## Ta-V compound Ta2V5 (#139)
PET-OMAD-S (machine-learned potential) results
lowest optical phonon at the zone centre (negative if imaginary): 28.17 cm⁻¹

## strontium magnesium oxide (Sr2Mg3O5) (#71), uniaxial [001] strain of +0.8%
DFT (r2SCAN) results
lowest optical phonon at the zone centre (negative if imaginary): -88.64 cm⁻¹
mean electronic relative permittivity: 3.435
long-wavelength refractive index (mean over directions): 1.853

## β-Mg2Si, uniaxial [001] strain of +1.2%
WC results
lowest optical phonon at the zone centre (negative if imaginary): 248.7 cm⁻¹

## RbK2NaI4 (P2/m)
PET-MAD-S 1.6 (machine-learned potential) results
lowest optical phonon at the zone centre (negative if imaginary): 30.98 cm⁻¹

## Sn4SSeTe2 (#160)
MACE-MPA-0 (machine-learned potential) results
lowest optical phonon at the zone centre (negative if imaginary): -30.67 cm⁻¹

## Hf-Cu compound HfCu2 (#191)
N12 results
lowest optical phonon at the zone centre (negative if imaginary): 132.3 cm⁻¹

## HfVCS (#187)
DFT (PBEsol) results
lowest optical phonon at the zone centre (negative if imaginary): 92.26 cm⁻¹
resistivity from phonons at 300 K (in the basal plane): 40.93 μΩ cm
resistivity from phonons at 300 K (along c): 77.76 μΩ cm
electron-phonon coupling constant λ: 0.656
electrons' mean free path at 300 K: 2.841 nm

## ZrTi2Ag (P4/mmm)
PET-OMAD-S (machine-learned potential) results
lowest optical phonon at the zone centre (negative if imaginary): 94.48 cm⁻¹

## Pt-Ni compound PtNi3 (#166), +4.5% shear deformation between [1-100] and [0001]
MEAM (force field) results
lowest optical phonon at the zone centre (negative if imaginary): 77.26 cm⁻¹

## LaAg2Al2 (I4/mmm)
hybrid DFT (HSE06) results
lowest optical phonon at the zone centre (negative if imaginary): 59.98 cm⁻¹

## ordered InAs0.25Sb0.75 (#25)
vdW-DF2 results
lowest optical phonon at the zone centre (negative if imaginary): 31.31 cm⁻¹

## Ta-W-V compound Ta4WV (#123)
DFT (PBEsol) results
lowest optical phonon at the zone centre (negative if imaginary): 50.45 cm⁻¹

## calcium vanadium oxide (Ca2V2O7) (#12)
DFT (PBEsol) results
lowest optical phonon at the zone centre (negative if imaginary): 117.7 cm⁻¹
mean electronic relative permittivity: 3.772
long-wavelength refractive index (mean over directions): 1.942

## Al5As2Bi3 (R3m)
DFT (r2SCAN) results
lowest optical phonon at the zone centre (negative if imaginary): 30.05 cm⁻¹

## rock-salt ScS (Fm-3m), -1.5% uniaxial strain along [001]
rev-vdW-DF2 results
lowest optical phonon at the zone centre (negative if imaginary): 314.8 cm⁻¹

## Mg-Ag-Cu compound MgAg2Cu (#139), under biaxial strain of +2.4% in the (110) plane, other dimensions fixed
DFT (r2SCAN) results
lowest optical phonon at the zone centre (negative if imaginary): 78.97 cm⁻¹